Calculated properties

With r2SCAN+rVV10, we obtain for Al2B5N4Sb3 [R3m] an atomic volume of 12.5 Å3/atom.
With DFT-r2SCAN, we obtain for cubic Au3TaSe4 [No. 215] an atomic volume of 28.1 Å3/atom.